Simulation summary

[DFT (LDA)] tetragonal Zr2Fe, (101) facet, 4.2-Å-thick slab: N(E) within ~0.2 eV of EF = 1.273 states/eV per atom
[DFT-PBE] tetragonal PdO [P42/mmc], neutral vacancy on the O sublattice, 32-atom simulation cell: mean outward relaxation of the nearest neighbours around the defect = -0.172 Å, largest displacement magnitude among host-lattice atoms = 0.178 Å
[DFT-PBE] InAlO3 [R32]: effective mass of electrons = 0.25 m0
[SevenNet-0+D3(BJ) (machine-learned potential)] Mo4S3Se2Te3 [Cm]: bulk elastic modulus = 50 GPa
[PET-OMat-S (machine-learned potential)] HfZr2Si3N8 [P1]: V/N = 12.0 A^3/atom
[DFT-PBE] Ba3SrSc2Nb2O12 [P4mm]: D_calc = 5.668 g/cm^3, mean nearest-neighbour distance = 2.175 Å, cell parameter a = 5.833 Å, cell parameter along the c axis = 8.330 Å, average nearest-neighbor distance around Ba (CN = 12) = 2.937 Å, average nearest-neighbor distance around Sr (CN = 12) = 2.927 Å
[PBE+D3(BJ)] α-TiCl3 [R-3], neutral H interstitial, 32-atom cell: largest displacement magnitude among host-lattice atoms = 0.319 Å
[DFT-PBE] tetradymite-type Bi2Se2Te, atomically thin sheet, N = 2 layers: conduction band minimum below the vacuum level = 4.56 eV
[rev-vdW-DF2] MoSi3C4 [P3m1], (11-20) facet, 6.2-Å-thick slab: ionization potential = 5.06 eV
[PBE+U] Na3LiInVO6 [P1] (remark: doubtful): effective mass of electrons = 0.88 m0
[hybrid DFT (HSE06)] W3MoO12 [Cm], O-site N (site 6 of 7), 8.33% N-doped (remark: doubtful: the cells may differ in a second way, such as a distortion that only some of them made, so their differences needn't come from the stated change): calculated widest band gap in the vicinity of the Fermi level = 0.298 eV, calculated energy separation between the highest filled and lowest empty states = 0.298 eV
[DFT (LDA)] PtPdGeSi [Pm], neutral vacancy on the Ge sublattice (next to 4 Pd, 2 Pt and 2 Si), 32-atom cell, μi = μi(pure element): E_f = 1.15 eV
[DFT-PBE] La3TiAl2O9 [P-3m1]: D_calc = 6.360 g/cm^3, mean nearest-neighbour distance = 2.070 Å, cell parameter a = 5.462 Å, cell parameter along the c axis = 6.695 Å, average nearest-neighbor distance around Al (CN = 6) = 1.903 Å, average nearest-neighbor distance around Ti (CN = 6) = 1.990 Å
[DFT-PBE] 2H-ScCuO2 [P63/mmc], (11-20) facet, 4.8-Å-thick slab: ionization potential = 4.10 eV
[DFT-PBEsol] Y2Sc3N5 [I4/mmm], (110) facet, 4.7-Å-thick slab: conduction band minimum below the vacuum level = 2.67 eV
[DFT (LDA)] ZrSnSe3S, atomically thin sheet: N(E) within ~0.4 eV of EF = 0.187 states/eV per atom, mixing enthalpy ΔH_mix with respect to ZrSnSe4 and ZrSnS4 in the same 2D structure = 3.122 meV atom⁻¹
[DFT (r2SCAN)] Si4Ge3Sn [P3m1], neutral Ge interstitial, 32-atom cell, from the pure elements (remark: doubtful: it includes the strain energy of another functional's geometry): E_f = 2.89 eV
[WC] Li2SeS [P63mc] (remark: doubtful: it includes the strain energy of another functional's geometry): mixing enthalpy with respect to P63/mmc LiS and P63/mmc LiSe = 12.98 meV atom⁻¹
[HSE06@PBE] AlBN2 [P3m1], (11-20) surface, 10.0 Å film: conduction band minimum below the vacuum level = 2.13 eV
[PBE+D3(BJ)] Mo3ReS4Te4 [Pm]: cell parameter a = 5.721 Å, b-axis length = 3.284 Å, cell parameter along the c axis = 13.02 Å
[DFT-PBE] CdPb [P-6m2], (11-20) surface, 8.5 Å film (remark: doubtful: it includes the strain energy of another functional's geometry): surface energy σ = 0.32 J/m²
[DFT-PBEsol] SnGeSi [Cm], (010) facet, hydrogen-terminated film, 6.2 Å thick: conduction band minimum below the vacuum level = 3.31 eV
[PW91] Mn5Si3-type Ti5Si3: N(E) within ~0.4 eV of EF = 0.718 states/eV per atom
[DFT-PBEsol] Si2CGe [P3m1], neutral vacancy on the C sublattice (site 1 of 2), 32-atom simulation cell: mean outward relaxation of the nearest neighbours around the defect = -0.243 Å, largest displacement magnitude among host-lattice atoms = 1.153 Å
[AM05] YSc3B8 [P6/mmm]: N(E) within ~0.4 eV of EF = 0.310 states/eV per atom
[DFT-PBE] NbP [I41md], (110) facet, 8.2-Å-thick slab (remark: doubtful: it includes the strain energy of another functional's geometry): surface energy σ = 2.21 J/m²
[rSCAN] TeS2 [C2] (remark: doubtful: it includes the strain energy of another functional's geometry): enthalpy of mixing ΔH_mix with respect to pure P3121 sulfur and P3121 tellurium = 47.55 meV atom⁻¹
[SCAN] Sc4InAl2N7 [Cm] (remark: doubtful: it includes the strain energy of another functional's geometry): formation energy per atom = -1.59 eV/atom
[DFT-PBEsol] rock-salt SrTe, (110) facet, 4.7-Å-thick slab: ionization potential = 4.64 eV
[PBE+D3] 4H-SnS2, atomically thin sheet, N = 2 layers: ionization potential = 6.72 eV; vs experiment: SnS2 (P-3m1): ionisation energy 6.44 eV (single crystal, 300 K, slight surface contamination, possible band bending, XPS)
[DFT-PBE] LiAg3Cl4 [C2/m], (100) surface, 19.1 Å film: conduction band minimum below the vacuum level = 4.41 eV
[DFT-PBEsol] B12GeC2 [Cm], Hg substituting for B (site 2 of 8), 1 in 24: cell parameter a = 9.327 Å, b-axis length = 5.794 Å, cell parameter along the c axis = 5.617 Å, average distance from the dopant site to its 6 nearest neighbors = 2.303 Å, volumetric strain based on volume per atom = 5.648 %